Bi₂In₄S₉ (001) [P2₁/m] on top of TbNiSb (110) [F4̄3m] was studied in r2SCAN+rVV10, where its ideal work of separation (W_sep) equals 1.42 J/m^2, its shortest interatomic distance across the interface equals 2.27 angstrom and its interface dipole potential step ΔV equals 1.08 eV.
NiTe₂ (0001) [P3̄m1] on top of TiAlN₂ (001) [P4/mmm] [rock salt (100)] was studied in r2SCAN+rVV10, where its ideal work of separation (W_sep) equals 1.43 J/m^2, its shortest interatomic distance across the interface equals 2.81 angstrom and its contact potential difference equals 3.02 eV.
Cr₂AlC (0001) [P6₃/mmc] on top of HfMo₂ (110) [Fd3̄m] was studied in r2SCAN+rVV10, where its ideal work of separation (W_sep) equals 4.92 J/m^2, its shortest interatomic distance across the interface equals 2.49 angstrom and its contact potential difference equals 0.606 eV.
ZrGe₂ (001) [Cmcm] on top of NiS (112̄0) [R3m] was studied in r2SCAN+rVV10, where its ideal work of separation (W_sep) equals 1.71 J/m^2, its shortest interatomic distance across the interface equals 2.33 angstrom and its contact potential difference equals -1.44 eV.